Mn on Ga's site next to interstitial F in wurtzite GaN (P63mc) (charge -1, spin 2, about Cs symmetry, nucleus: Ga with 4 N at 1.96 to 2.01 Å and 1 F at 2.04 Å, 3.15 Å from the atom with the most spin, mean of 2 alike) was studied in PBEsol on HSE06 geometries, where its quadrupole coupling eQVzz/h of ⁶⁹Ga equals 6.61 MHz and its net spin on the atom (in its Voronoi cell) equals 0.006 electrons.
An N atom (bonded to 2 C and Si, and to Ir of the surface) of intact adsorbed SiH3(NMe2) on Ir(111) with one fcc-bound O atom per four top-layer Ir atoms (2×2 periodicity) (θ = 0.98 nm⁻²) was studied in r2SCAN on r2SCAN+rVV10 geometries (remark: at best metastable, as a reacted form is lower), where its Bader charge of N (ground state) equals -1.37 e, its Bader charge of N (with the core hole, counting its charge) equals -1.26 e and its adsorbate's gain of Bader electrons with the core hole (which overstates the charge transfer) equals 0.44.
the gas-phase reaction Mn(CF3)(CO)5 → Mn(CF3)(CO)4 + CO was studied in a collision-limit estimate on CCSD(T)//PBE0-D3(BJ) (remark: not checked against measurements), where its log10 of an upper bound on the high-pressure rate constant in s⁻¹ (200 °C) equals 1.7, its log10 of an upper bound on the high-pressure rate constant in s⁻¹ (300 °C) equals 4.6 and its log10 of an upper bound on the high-pressure rate constant in s⁻¹ (400 °C) equals 6.7.
BeSe (F-43m, no. 216) (fully relaxed (111)[-1-12] shear deformation) was studied in r²SCAN, where its volume change (at 1.4% shear strain) equals 0.0 %, its volume change (at 3.5% shear strain) equals 0.0 %, its volume change (at 7% shear strain) equals 0.0 %, its volume change (at 10.5% shear strain) equals 0.1 %, its volume change (at 14% shear strain) equals 0.1 % and its volume change (at 17.5% shear strain) equals 0.3 %.